Computed values

Calculations on BiCoO<sub>5</sub>As in P-1, triclinic with r2SCAN+U yield an rms atomic displacement of bismuth per Cartesian direction at 0 K of 0.032 angstrom, an rms atomic displacement of cobalt per Cartesian direction at 0 K of 0.043 angstrom, an rms atomic displacement of arsenic per Cartesian direction at 0 K of 0.036 angstrom and an rms atomic displacement of oxygen per Cartesian direction at 0 K of 0.059 angstrom.
With r2SCAN, we obtain for TiGeO4 in I-4m2 an rms atomic displacement of titanium per Cartesian direction at 0 K of 0.036 angstrom, an rms atomic displacement of germanium per Cartesian direction at 0 K of 0.033 angstrom and an rms atomic displacement of oxygen per Cartesian direction at 0 K of 0.053 angstrom.
Calculations on CdSb<sub>2</sub>O<sub>6</sub> in P-31m, trigonal with r2SCAN yield an rms atomic displacement of cadmium per Cartesian direction at 0 K of 0.038 angstrom, an rms atomic displacement of antimony per Cartesian direction at 0 K of 0.030 angstrom and an rms atomic displacement of oxygen per Cartesian direction at 0 K of 0.054 angstrom.
With r2SCAN+U, we obtain for Co<sub>2</sub>B<sub>2</sub>O<sub>5</sub> in P-1, triclinic an rms atomic displacement of cobalt per Cartesian direction at 0 K of 0.041 angstrom, an rms atomic displacement of boron per Cartesian direction at 0 K of 0.052 angstrom and an rms atomic displacement of oxygen per Cartesian direction at 0 K of 0.057 angstrom.
With r2SCAN, we obtain for Ba3ZnO4 in R-3c an rms atomic displacement of barium per Cartesian direction at 0 K of 0.038 angstrom, an rms atomic displacement of zinc per Cartesian direction at 0 K of 0.045 angstrom and an rms atomic displacement of oxygen per Cartesian direction at 0 K of 0.068 angstrom.
Calculations on cubic Na<sub>2</sub>S with r2SCAN yield an rms atomic displacement of sodium per Cartesian direction at 0 K of 0.070 angstrom and an rms atomic displacement of sulfur per Cartesian direction at 0 K of 0.057 angstrom.
With r2SCAN, we obtain for CaY2S4 in Pnma an rms atomic displacement of calcium per Cartesian direction at 0 K of 0.054 angstrom, an rms atomic displacement of yttrium per Cartesian direction at 0 K of 0.040 angstrom and an rms atomic displacement of sulfur per Cartesian direction at 0 K of 0.052 angstrom.
With r2SCAN+rVV10, we obtain for KErTe2 in R-3m an rms atomic displacement of potassium per Cartesian direction at 0 K of 0.063 angstrom, an rms atomic displacement of erbium per Cartesian direction at 0 K of 0.037 angstrom and an rms atomic displacement of tellurium per Cartesian direction at 0 K of 0.040 angstrom.
With r2SCAN, we obtain for D024 TiPd3 in P63/mmc an rms atomic displacement of titanium per Cartesian direction at 0 K of 0.046 angstrom and an rms atomic displacement of palladium per Cartesian direction at 0 K of 0.035 angstrom.
With r2SCAN+U, we obtain for MnSe<sub>2</sub>O<sub>6</sub> in P2<sub>1</sub>/c, monoclinic an rms atomic displacement of manganese per Cartesian direction at 0 K of 0.037 angstrom, an rms atomic displacement of selenium per Cartesian direction at 0 K of 0.039 angstrom and an rms atomic displacement of oxygen per Cartesian direction at 0 K of 0.058 angstrom.
Calculations on Cs<sub>3</sub>B<sub>12</sub>H<sub>12</sub>Br in R-3m, rhombohedral with r2SCAN yield an rms atomic displacement of cesium per Cartesian direction at 0 K of 0.053 angstrom, an rms atomic displacement of boron per Cartesian direction at 0 K of 0.066 angstrom, an rms atomic displacement of hydrogen per Cartesian direction at 0 K of 0.138 angstrom and an rms atomic displacement of bromine per Cartesian direction at 0 K of 0.057 angstrom.
With r2SCAN, we obtain for ZnWN2 in P63/mmc an rms atomic displacement of zinc per Cartesian direction at 0 K of 0.043 angstrom, an rms atomic displacement of tungsten per Cartesian direction at 0 K of 0.023 angstrom and an rms atomic displacement of nitrogen per Cartesian direction at 0 K of 0.049 angstrom.
With r2SCAN+rVV10, we obtain for GaTe in R-3m, rhombohedral an rms atomic displacement of gallium per Cartesian direction at 0 K of 0.047 angstrom and an rms atomic displacement of tellurium per Cartesian direction at 0 K of 0.042 angstrom.
Calculations on BeHgS<sub>2</sub> in Pna2<sub>1</sub>, orthorhombic with r2SCAN yield an rms atomic displacement of mercury per Cartesian direction at 0 K of 0.042 angstrom, an rms atomic displacement of beryllium per Cartesian direction at 0 K of 0.069 angstrom and an rms atomic displacement of sulfur per Cartesian direction at 0 K of 0.049 angstrom.
Calculations on V<sub>2</sub>SnSrO<sub>8</sub> in C2/c, monoclinic with r2SCAN yield an rms atomic displacement of strontium per Cartesian direction at 0 K of 0.045 angstrom, an rms atomic displacement of tin per Cartesian direction at 0 K of 0.033 angstrom, an rms atomic displacement of vanadium per Cartesian direction at 0 K of 0.039 angstrom and an rms atomic displacement of oxygen per Cartesian direction at 0 K of 0.062 angstrom.
With r2SCAN, we obtain for TaCu<sub>3</sub>TeSe<sub>3</sub> in R3m, rhombohedral an rms atomic displacement of copper per Cartesian direction at 0 K of 0.050 angstrom, an rms atomic displacement of tantalum per Cartesian direction at 0 K of 0.030 angstrom, an rms atomic displacement of tellurium per Cartesian direction at 0 K of 0.038 angstrom and an rms atomic displacement of selenium per Cartesian direction at 0 K of 0.042 angstrom.